First-principles data

Compound, Space group, Method, Result
ZrTiIr, Imma, r2SCAN meta-GGA, density of states within about 0.4 eV of the Fermi level 0.705 states/eV per atom
ZnPbSbF, P4/nmm, r2SCAN meta-GGA, volume 21.8 Å³ per atom